Simulation summary

In3Ga3Se5Te (P3m1), Tl substituting for In (site 3 of 3), 1 in 9
functional: evGW0@r2SCAN
calculated widest gap in the density of states around E_F: 1.339 eV
calculated occupied-unoccupied gap: 1.339 eV

Ba2CaPd3O6 (Fmmm)
functional: WC
calculated widest gap in the density of states around E_F: 1.339 eV
calculated occupied-unoccupied gap: 1.339 eV